Calculated properties

formula	symmetry	case	method	remark	result
TaTi₂Sn₂Se₁₀	#156	neutral Ti vacancy (VTi) (site 1 of 2), 45-atom supercell, elemental reference states	HSE06+D3(BJ)	doubtful: it includes the strain energy of another functional's geometry	defect formation energy 5.23 eV
CrPO₅	#9	neutral P on the Cr site (PCr), 28-atom supercell, elemental reference states	hybrid DFT (HSE06)	-	defect formation energy 0.60 eV
RhPt₂Cu₅	#139	neutral Cu on the Pt site (CuPt), supercell size: 32 atoms	DFT (r2SCAN)	-	average DOS within approximately ±0.4 eV of the Fermi level 0.760 states/eV per atom
Y₂Pt₄Al₃Sn	#21	-	DFT-PBEsol	-	cell parameter a 5.869 Å; b 5.900 Å; c-axis length 10.77 Å
CoPtCu	I4mm	(110) surface, 11.3 Å film	DFT-PBEsol	-	net magnetization 0.72 Bohr magnetons per atom
Pt₅S₅Se₃Te₂	#156	neutral Te vacancy (VTe) (site 2 of 2), supercell size: 45 atoms	r2SCAN+D3(BJ)	-	average DOS within approximately ±0.4 eV of the Fermi level 0.256 states/eV per atom
In₈Sn₃	#12	(1 0 0) slab, d_slab = 15.3 Å	hybrid DFT (HSE06)	doubtful: the cells may differ in a second way, such as a distortion that only some of them made, so their differences needn't come from the stated change	electron work function 3.87 eV
HfCoSi	#62	(0 0 1) slab, d_slab = 10.5 Å	DFT (LDA)	doubtful: it includes the strain energy of another functional's geometry	surface energy σ 3.02 J m⁻²